Simulation summary

According to PBE0-D3(BJ), the gas-phase reaction SiF3(NEtMe) → SiF3(NHMe) + C2H4 (remark: not checked against measurements) has a single-step enthalpy barrier at 298 K of 303.3 kJ mol⁻¹ and a one-step entropy change on activation at 298 K and 1 bar of 3 J/(mol K). At the DLPNO-CCSD(T)/CBS//B3LYP-D4 plus ωB97M-V/SMD solvation with no outer waters and a literature proton hydration energy level, H⁺ release by C7H6NO4⁺ in water to form its conjugate base C7H5NO4 (ligand, in any protonation state: dipicolinate) (remark: the same calculation in ωB97M-V/SMD missed its lab check; the method's mean absolute error on like measurements is 3.2 log units) shows a pKa value at 25 °C of -3.8. According to LAK on r²SCAN geometries, an In atom (bonded to 6 O at 2.09 to 2.33 Å) in low-density a-InGaZnO4 (ρ = 5.24 g/cm³) (non-defective cell, melt-quench realization 5) (remark: such values missed their lab check, which had only other elements; a learned potential made the glass) has an indium-115 quadrupolar coupling C_Q of -235 MHz. At the LAK on r²SCAN geometries level, an O atom (bonded to 2 In and 1 Zn; 3.45 Å from the defect) at an O vacancy (charge +2; the missing O was bonded to 3 In and 1 Zn; nearest metals In at 2.1 Å, Zn at 2.1 Å, In at 2.3 Å, In at 2.7 Å and In at 3.3 Å) in amorphous In-Ga-Zn-O (In:Ga:Zn = 2:1:2) (remark: such values missed their lab check; a learned potential made the glass) shows a nuclear quadrupole coupling constant C_Q of ¹⁷O of 4.67 MHz. According to r²SCAN-D4/SMD//B3LYP-D4 with no outer waters, the reaction [Cd(H2O)7]²⁺ + HPO4²⁻ ⇌ [Cd(HPO4)(H2O)5] + 2 H2O in aqueous solution (ligand, in any protonation state: phosphate) (remark: the same calculation in ωB97M-V/SMD missed its lab check; the method's mean absolute error on like measurements is 8.8 log units) has a lg K for complex formation at 25 °C of 11.7. According to r²SCAN, As-doped 4H-SiC (P6₃mc, 1.0×10²¹ cm⁻³, 2.08% of C sites substituted) (uncharged dopants in a regular array, each on a hexagonal site next to 4 silicon atoms, r2SCAN lattice as before doping, 3m symmetry at the dopant, SOC ignored) (remark: not checked against measurements; another form is close in energy, and other methods may prefer it) has a valence-band shift ΔEv relative to the undoped crystal, aligned at the host cores of 0.023 eV, a remaining spectral weight at the top of the valence band of 96 %, a percentage contribution of arsenic to the valence band maximum (VBM) of 4.2 %, a conduction-band shift ΔEc relative to the undoped crystal, aligned at the host cores of -0.089 eV, an unfolded weight at the conduction band edge Ec of 99 % and an As contribution to the conduction band minimum of 1.8 %. According to r²SCAN-D4//ωB97X-D3(BJ), the gas-phase insertion MoO2I2 + SiCl2 → MoO2(SiCl2I)I (remark: the same calculation in ωB97M-V missed its lab check on transition metals' reaction enthalpies; a species has a lower, rearranged form) has a 298 K reaction enthalpy of -107.7 kJ mol⁻¹. According to HSE06 (partly with r²SCAN force constants) + T-matrix and Boltzmann transport, O on the P site (O_P) in indium phosphide InP (RTA solution at 300 K, charge-neutral centers with 1 unpaired electron, N_def = 1×10^20 cm^-3) (remark: the same calculation in r2SCAN missed its lab check; leaves out scattering by the defect's spin or reorientation) has a phonon frequency at 50% cumulative lattice thermal conductivity of 1.4 THz and a MFP at the 50% point of the phonon thermal conductivity accumulation function of 570 nm. At the PBEsol level, surface V_Ir on IrSi(010) (MnP prototype, Ir/Si termination) (surface reconstruction not considered) (remark: the same calculation in r2SCAN missed its lab check on pure metals' adatoms; the perfect crystal would probably distort at 0 K; a lower path may exist; this ideal face wouldn't be stable in equilibrium; the crystal distorts easily, so it may depend on the cell) shows a migration barrier parallel to [100] of 1.25 eV and a migration energy perpendicular to [100] of 2.62 eV. At the r²SCAN+rVV10 level, the reaction Ru(EtCp)2 → C14H17Ru* + H* (by C-H scission; Ru(EtCp)2 = bis(ethylcyclopentadienyl)ruthenium) on pristine Mo(110) (1.12 nm² supercell) (remark: crowded by its periodic images) shows an atoms-in-molecules (AIM) charge of the reacting Mo atom at the transition state of 0.23 e, an atoms-in-molecules (AIM) charge of the reacting C atom at the transition state of -0.36 e and an atoms-in-molecules (AIM) charge of the reacting H atom at the transition state of -0.14 e. According to DD-r²SCAN, Mo on a lattice site (Mo_Si) in Si (most favourable atomic arrangement for each defect charge) has a lowest principal elastic dipole moment at charge -1 and EF = Ev (positive sign: defect expands the lattice) of 1.8 eV, an elastic dipole tensor, middle principal component, q = -1, EF at VBM, positive if the defect expands the lattice of 1.8 eV and a largest principal value of the elastic dipole tensor in charge state -1 with the Fermi level at the VBM (positive for lattice expansion) of 4.2 eV. According to detailed balance with unit sticking on rev-vdW-DF2, surface-bound cyclohexa-1,3-diene on the (211) facet of Rh (chd: 1,3-cyclohexadiene) (remark: this method missed its lab check on binding energies) has a lg(k_des/s⁻¹) at T = 200 °C of -13.0, a lg(k_des/s⁻¹) at T = 300 °C of -7.7 and a lg(k_des/s⁻¹) at T = 400 °C of -3.9. According to CCSD(T)//ωB97X-D3(BJ), gaseous IrO2Cl2 (name: dichlorodioxoiridium) (remark: not checked against measurements; a large triples correction) has a vertical ionization potential of 9.67 eV. At the HSE06 on r²SCAN geometries level, a Zn atom (bonded to 4 O; 3.19 Å from the defect) (the lower in coupling of 2 such) at an O vacancy holding two H (charge 0; as two H on metals; the missing O was bonded to 2 In and 1 Ga; nearest metals Ga at 1.8 Å, In at 2.1 Å, Zn at 3.0 Å, In at 3.2 Å and Zn at 3.4 Å) in amorphous In-Ga-Zn oxide (In:Ga:Zn = 5:1:6) (remark: such values missed their lab check; a learned potential made the glass; includes a lasting rearrangement of the glass) shows a ⁶⁷Zn quadrupolar coupling constant C_Q of -23.9 MHz. At the r²SCAN+rVV10 level, layered hexagonal phase of GaN with an indium cation fraction of 33.3%, constrained to stay flat (cell and ions relaxed to zero stress, single Ga32In16N48 SQS cell) (remark: not checked against measurements) shows an E − Ewz of 419.7 meV per formula unit. According to rev-vdW-DF2, the reaction 23 NiSi(s) + Ni(Me-amd)2(g) → 12 Ni2Si(s) + Si3N4(s) + 8 SiC(s) + 9 H2(g) (Me-amd: N,N'-dimethylacetamidinate) (remark: this method missed its lab check, putting depositions too far uphill) has an electronic reaction energy ΔEr of -8.22 eV, a ΔrG at 200 °C, pi = 1 bar for every gas of -13.68 eV, a ΔrG at 300 °C, pi = 1 bar for every gas of -14.43 eV and a ΔrG at 400 °C, pi = 1 bar for every gas of -15.18 eV. According to ωB97M-V//PBE0-D3(BJ), the gas-phase reaction Si(nPr)(OMe)3 → Si(OMe)3 + nPr has a bond-breaking enthalpy at 298 K of 399.7 kJ mol⁻¹, a reaction free energy at 298 K and 1 bar of 341 kJ mol⁻¹, a reaction free energy at 500 K and 1 bar of 299 kJ mol⁻¹ and a reaction free energy at 700 K and 1 bar of 258 kJ mol⁻¹. At the r²SCAN+rVV10 level, MoOCl4 on the hydroxylated (-111) facet of monoclinic-phase ZrO2 bearing 4.5 bridging OH nm⁻² (not dissociated, surface concentration 0.75E14 cm-2) (remark: a bond of the surface opens) shows a distortion energy of the surface on adsorption of 2.02 eV, an adsorbate preparation energy of 3.38 eV, an interaction energy (E_int) of the distorted fragments, adsorbate and surface of -7.84 eV, an E_ads,nl (nonlocal dispersion part of the adsorption energy) of -0.61 eV, a zero-point energy change upon adsorption (ΔZPE) of 0.03 eV and a highest adsorbate harmonic frequency of 978 cm^-1. According to HSE06+rVV10 on r²SCAN+rVV10 geometries, lone Ni atom on a substrate-free pristine 1H-WSe2 single layer (initial adsorption site, periodic layer of 81 atoms per supercell) has a highest occupied eigenvalue aligned to the electrostatic vacuum potential on the atom's side of -5.48 eV and an E_LUMO − E_vac (atom side) of -3.42 eV. According to DD-RSH-CAM, C on Ge's site in Ge4Se3S (P-1) (an ordered alloy, on the 2i site with 3 Se neighbours at a mean 2.55 Å) has a (+1/0) defect level above the top of the valence band of 0.62 eV and a donor ionization energy (+1/0) of 0.80 eV. At the scalar-relativistic LDA level, an isolated system of one neutral silver atom and one neutral barium atom (lowest-energy electronic solution found, vs. two non-interacting atoms) (remark: not checked against measurements) shows a pair potential V(r) at r = 0.35 Å of 9462.8 eV, a pair potential V(r) at r = 0.4 Å of 6593.0 eV, a pair potential V(r) at r = 0.45 Å of 4757.9 eV, a pair potential V(r) at r = 0.5 Å of 3508.5 eV, a pair potential V(r) at r = 0.6 Å of 1961.2 eV and a pair potential V(r) at r = 0.7 Å of 1141.3 eV. At the r²SCAN with HSE06 band edges level, the Fe interstitial (Fe_i) in cuprite (Cu2O) (remark: a lower state may be missing; such peaks were too low in GaN) shows a luminescence band maximum for radiative capture of an electron by the defect with charge +2 of 1.50 eV. At the r²SCAN level, the nonpolar orthorhombic Pbcn polymorph of HfO2 at cation fractions of 12.5% In and 12.5% Ta (cell and ions relaxed to zero stress, single Hf24In4Ta4O64 SQS cell) (remark: not checked against measurements) shows a smallest pseudocubic lattice constant of 4.886 Å, an intermediate axis length of the pseudocubic unit cell of 5.219 Å and a length of the longest pseudocubic cell edge of 5.752 Å. At the HSE06 (partly with r²SCAN force constants) + T-matrix and Boltzmann transport level, the Si interstitial (Si_i) in aluminum nitride AlN (direction-averaged, defect charge +2, carrier-phonon scattering not included) (remark: the same calculation in r2SCAN missed its lab check on dopants that give free carriers; the defect's scattering is probably a little low; rough, as a distortion around the defect is nearly unstable) shows a κph (T = 300 K, n_def = 1 × 10¹⁷ cm⁻³) of 338 W m-1 K-1, a κL at 300 K with 1 × 10¹⁸ defects/cm³ of 322 W m-1 K-1, a κL at 300 K with 1 × 10¹⁹ defects/cm³ of 255 W m-1 K-1, a lattice thermal conductivity κL (300 K, 1e20 defects/cm³) of 113 W m-1 K-1 and a κL at 300 K with 1 × 10²¹ defects/cm³ of 29.1 W m-1 K-1. At the PBE0-D3(BJ)//ωB97X-D3(BJ) level, fragmentation of a free B(NH3) molecule into NH3⁺ + B⁻ by inelastic electron scattering (remark: not checked against measurements; the neutral has a lower form) shows a thermodynamic threshold (T = 0 K) of 10.29 eV. According to optB88-vdW//rev-vdW-DF2, the reaction Ta(N(CH3)2)(NH2)* → Ta(N(CH3)2)(NH)* + H* on N-terminated ε-TaN(10-11) (remark: the same calculation in rev-vdW-DF2 missed its lab check) has an intrinsic activation energy of the surface step, from the adsorbed reactant of 0.92 eV. According to HSE06-D3//r²SCAN+rVV10, BuSH adsorbed on α-quartz SiO2(0001) with 9.7 geminal silanols per nm² (not dissociated, surface concentration 0.70E14 cm-2) (remark: the same calculation in r2SCAN+rVV10 missed its lab check) has an E_ads (negative for stable adsorption) of -0.53 eV. According to r²SCAN with HSE06 band edges, Sn on the C site (Sn_C) in 4H-SiC (site 2b, first coordination shell 4 × Si, average site–Si distance 1.88 Å) has a no-phonon line energy for electron trapping by the defect in charge state +1 of 2.03 eV, a reorganisation energy λ for electron capture by a centre of charge +1 of 0.31 eV, a ⟨ħω⟩ (e⁻ capture, initial q = +1) of 84 meV, a lower limit of the Huang-Rhys parameter for electron capture at q = +1 of 3.7, a classical electron capture barrier for charge state +1 of 2.39 eV and a photoluminescence linewidth at 300 K for recombination of a conduction-band electron with the defect in charge state +1 of 0.40 eV. According to scalar-relativistic r²SCAN, an isolated pair of neutral Se and Nb atoms (lowest electronic state found, classical scattering by the repulsive part of the potential, Nb striking Se at rest, by laboratory energy) (remark: not checked against measurements) has a nuclear stopping cross-section εn at an incident energy of 218 eV of 500 eV Å², a nuclear stopping cross-section εn at an incident energy of 653 eV of 930 eV Å², a nuclear stopping cross-section εn at an incident energy of 2176 eV of 1640 eV Å² and a nuclear stopping cross-section εn at an incident energy of 6529 eV of 2620 eV Å². At the ωB97X-D3(BJ) level, the gas-phase reaction Ru(C6H6) + Si(OH)3(Si(OH)3) → Ru(Si(OH)3)2(C6H6) (second reactant: a molecular model of an oxygen vacancy, which is an Si-Si bond; surface modeled: silica) (remark: the new group bends back onto the metal, which a surface may not allow) shows a r(Si···Si) in the product, broken bond of 2.97 Å, a Si–Si Mayer bond order in the product (cleaved bond) of 0.16, a Ru-Si distance (shorter new bond in the product) of 2.23 Å, a Ru-Si Mayer bond order (shorter new bond in the product) of 0.94, a Ru-Si distance (longer new bond in the product) of 2.31 Å and a Ru-Si Mayer bond order (longer new bond in the product) of 0.90. At the r²SCAN level, wurtzite AlN with B on 4.17% of the cation sites (stress-free, one quasi-random Al46B2N48 cell, lowest unconstrained path found for polarization reversal in 48 formula units) (remark: not checked against measurements) shows a polarization reversal barrier of 83.6 meV per formula unit. At the scalar-relativistic CCSD(T) level, an isolated pair of neutral Tc and Ir atoms (lowest electronic state found, relative to the separate atoms) (remark: not checked against measurements; lacks spin-orbit coupling, which matters here) shows a pair potential V(r) at r = 1.1 Å of 143.9 eV, a pair potential V(r) at r = 1.2 Å of 86.20 eV, a pair potential V(r) at r = 1.3 Å of 50.52 eV, a pair potential V(r) at r = 1.4 Å of 28.59 eV, a pair potential V(r) at r = 1.5 Å of 15.20 eV and a pair potential V(r) at r = 1.6 Å of 7.154 eV.